Calculated properties

## short-circuited TiN(111)/AlN(0001)/TiN(111) capacitor with a wurtzite film and Ti-terminated electrodes, 8 cation planes thick, rock-salt TiN strained to fit the film, abrupt single-domain model, with 1 N added for each outermost cation at its top interface, polarized away from the top interface, planes counted from the interface that the polarization points away from
r2SCAN+rVV10 results
remark: not checked against measurements; an electrode reconstructed
mean net Bader charge on the cations of cation layer 1: 2.39 e
mean net Bader charge on the cations of cation layer 2: 2.40 e
mean net Bader charge on the cations of cation layer 3: 2.40 e
mean net Bader charge on the cations of cation layer 4: 2.40 e
mean net Bader charge on the cations of cation layer 5: 2.40 e
mean net Bader charge on the cations of cation layer 6: 2.40 e

## short-circuited TaC(111)/Zn0.67Mg0.33O(0001)/TaC(111) capacitor with a wurtzite film and C-terminated electrodes, 8 cation layers thick, ordered alloy with zigzag minority-cation chains, rocksalt TaC strained to match the film, abrupt interfaces, single domain, layers numbered from the interface the polarization points away from
r2SCAN+rVV10 results
remark: not checked against measurements
mean net Bader charge on the cations of cation layer 1: 1.44 e
mean net Bader charge on the cations of cation layer 2: 1.40 e
mean net Bader charge on the cations of cation layer 3: 1.41 e
mean net Bader charge on the cations of cation layer 4: 1.41 e
mean net Bader charge on the cations of cation layer 5: 1.41 e
mean net Bader charge on the cations of cation layer 6: 1.41 e

## short-circuited metal-insulator-metal stack (metal: Pt(111), insulator: wurtzite Al0.67Sc0.33N(0001)), 8 cation planes thick, ordered alloy with zigzag chains of the rarer cation, fcc Pt strained to fit the film, abrupt single-domain model, polarized from bottom to top, with one added N atom in the layer of cation plane 6 from the bottom, one per 55 Å², neutral cell, planes counted from the interface that the polarization points away from
r2SCAN+rVV10 results
remark: not checked against measurements
mean net Bader charge on the cations of cation layer 1: 2.23 e
mean net Bader charge on the cations of cation layer 2: 2.23 e
mean net Bader charge on the cations of cation layer 3: 2.23 e
mean net Bader charge on the cations of cation layer 4: 2.23 e
mean net Bader charge on the cations of cation layer 5: 2.23 e
mean net Bader charge on the cations of cation layer 6: 2.22 e

## short-circuited metal-insulator-metal stack (metal: Pt(111), insulator: wurtzite AlN(0001)), 8 cation planes thick, fcc Pt strained to fit the film, single domain, with 1/3 F added for each outermost cation at its top interface, polarized away from the top interface, planes counted from the interface that the polarization points away from
r2SCAN+rVV10 results
remark: not checked against measurements; an interface reacted
mean net Bader charge on the cations of cation layer 1: 2.41 e
mean net Bader charge on the cations of cation layer 2: 2.40 e
mean net Bader charge on the cations of cation layer 3: 2.40 e
mean net Bader charge on the cations of cation layer 4: 2.40 e
mean net Bader charge on the cations of cation layer 5: 2.40 e
mean net Bader charge on the cations of cation layer 6: 2.40 e

## a shorted capacitor of tetragonal (P42/nmc) ZrO2 (100) between Pt(110) electrodes, 8 cation planes thick, clamped to the polar phase's lattice, pseudocubic indices, fourfold axis in the plane along the polar phase's long axis, fcc Pt strained to fit the film, abrupt single-domain model, planes counted from an interface, mean of both sides
r2SCAN+rVV10 results
remark: not checked against measurements; the electrode is strained by up to 5.3%; an electrode reconstructed
mean net Bader charge on the cations of cation layer 1: 2.56 e
mean net Bader charge on the cations of cation layer 2: 2.68 e
mean net Bader charge on the cations of cation layer 3: 2.68 e
mean net Bader charge on the cations of cation layer 4: 2.68 e

## a shorted capacitor of polar (Pca21) Hf0.5Zr0.5O2 (001) between Mo(110) electrodes, 8 cation planes thick, ordered alloy, bcc Mo strained to fit the film, single domain, polarization counted from cubic fluorite, with In in place of all the outermost cations and 1/2 O removed for each outermost cation at its top interface, polarized away from the top interface, planes counted from the interface that the polarization points away from
r2SCAN+rVV10 results
remark: not checked against measurements; an interface reacted
mean net Bader charge on the cations of cation layer 1: 1.37 e
mean net Bader charge on the cations of cation layer 2: 2.66 e
mean net Bader charge on the cations of cation layer 3: 2.67 e
mean net Bader charge on the cations of cation layer 4: 2.67 e
mean net Bader charge on the cations of cation layer 5: 2.67 e
mean net Bader charge on the cations of cation layer 6: 2.67 e

## short-circuited capacitor of tetragonal P4mm BaTiO3 (001) between a SrO-terminated SrRuO3(001) bottom electrode and a SrO-terminated SrVO3(001) top electrode, 17 cation planes thick, ending in TiO2, cubic perovskite SrRuO3 and cubic perovskite SrVO3 strained to fit the film, abrupt single-domain model, polarized away from the top interface, planes counted from the interface that the polarization points away from
r2SCAN+rVV10 results
remark: not checked against measurements
mean net Bader charge on the cations of cation layer 1: 2.30 e
mean net Bader charge on the cations of cation layer 2: 1.56 e
mean net Bader charge on the cations of cation layer 3: 2.30 e
mean net Bader charge on the cations of cation layer 4: 1.56 e
mean net Bader charge on the cations of cation layer 5: 2.29 e
mean net Bader charge on the cations of cation layer 6: 1.56 e

## MFM capacitor at V = 0 (film: Pca21 Hf0.5Zr0.5O2 (001), both electrodes: W (110)), 8-cation-plane ordered-alloy film, bcc W electrodes strained to the film's in-plane lattice, abrupt monodomain model, P referenced to cubic fluorite, P pointing up (bottom to top), one H interstitial between cation planes 2 and 3 counted from the bottom, 1 per 79 Å², charge-neutral supercell, layers numbered from the interface P points away from
r2SCAN+rVV10 results
remark: not checked against measurements
mean net Bader charge on the cations of cation layer 1: 2.42 e
mean net Bader charge on the cations of cation layer 2: 2.66 e
mean net Bader charge on the cations of cation layer 3: 2.66 e
mean net Bader charge on the cations of cation layer 4: 2.67 e
mean net Bader charge on the cations of cation layer 5: 2.67 e
mean net Bader charge on the cations of cation layer 6: 2.67 e

## slab of hexagonal wurtzite ZnO(0001) in contact on both sides with the Mo-terminated surface of short-circuited MoN(0001) electrodes, 8 cation planes thick, NiAs-type MoN strained to fit the film, single domain, planes counted from the interface that the polarization points away from
r2SCAN+rVV10 results
remark: not checked against measurements; an interface reacted
mean net Bader charge on the cations of cation layer 1: 0.82 e
mean net Bader charge on the cations of cation layer 2: 1.24 e
mean net Bader charge on the cations of cation layer 3: 1.26 e
mean net Bader charge on the cations of cation layer 4: 1.26 e
mean net Bader charge on the cations of cation layer 5: 1.26 e
mean net Bader charge on the cations of cation layer 6: 1.25 e

## MFM capacitor at V = 0 (film: Pca21 ZrO2 (111), both electrodes: Ru (0001)), 6 cation planes thick, hcp Ru strained to fit the film, abrupt single-domain model, polarization counted from cubic fluorite, with 1/2 O removed and 1/2 N added for each outermost cation at its top interface, polarized away from the top interface, planes counted from the interface that the polarization points away from
r2SCAN+rVV10 results
remark: not checked against measurements
mean net Bader charge on the cations of cation layer 1: 2.54 e
mean net Bader charge on the cations of cation layer 2: 2.68 e
mean net Bader charge on the cations of cation layer 3: 2.68 e
mean net Bader charge on the cations of cation layer 4: 2.68 e
mean net Bader charge on the cations of cation layer 5: 2.68 e
mean net Bader charge on the cations of cation layer 6: 2.52 e

## (001)-oriented polar orthorhombic Hf0.5Zr0.5O2 (space group Pca2_1) between short-circuited tantalum-terminated TaN(111) electrodes, 8 cation planes thick, ordered alloy, rock-salt TaN strained to fit the film, abrupt single-domain model, polarization counted from cubic fluorite, with 1/2 O removed for each outermost cation at its top interface, polarized away from the top interface, planes counted from the interface that the polarization points away from
r2SCAN+rVV10 results
remark: not checked against measurements; an electrode reconstructed
mean net Bader charge on the cations of cation layer 1: 2.17 e
mean net Bader charge on the cations of cation layer 2: 2.66 e
mean net Bader charge on the cations of cation layer 3: 2.67 e
mean net Bader charge on the cations of cation layer 4: 2.67 e
mean net Bader charge on the cations of cation layer 5: 2.67 e
mean net Bader charge on the cations of cation layer 6: 2.67 e

## short-circuited IrO2(101)/ZnO(0001)/IrO2(101) capacitor with a wurtzite film and O-terminated electrodes, 8 cation planes thick, rutile IrO2 strained to fit the film, abrupt single-domain model, planes counted from the interface that the polarization points away from
r2SCAN+rVV10 results
remark: not checked against measurements
mean net Bader charge on the cations of cation layer 1: 1.28 e
mean net Bader charge on the cations of cation layer 2: 1.27 e
mean net Bader charge on the cations of cation layer 3: 1.27 e
mean net Bader charge on the cations of cation layer 4: 1.27 e
mean net Bader charge on the cations of cation layer 5: 1.27 e
mean net Bader charge on the cations of cation layer 6: 1.27 e

## tetragonal KNbO3(001) film (space group P4mm) between two short-circuited SrO-terminated SrMoO3(001) electrodes, 17 cation planes thick, ending in NbO2, cubic perovskite SrMoO3 strained to fit the film, started as one domain, polarity named as it started, planes counted from the interface that the polarization points away from
r2SCAN+rVV10 results
remark: not checked against measurements; the film split into two opposed domains, so its polarization and field are only means
mean net Bader charge on the cations of cation layer 1: 2.76 e
mean net Bader charge on the cations of cation layer 2: 0.83 e
mean net Bader charge on the cations of cation layer 3: 2.84 e
mean net Bader charge on the cations of cation layer 4: 0.83 e
mean net Bader charge on the cations of cation layer 5: 2.84 e
mean net Bader charge on the cations of cation layer 6: 0.83 e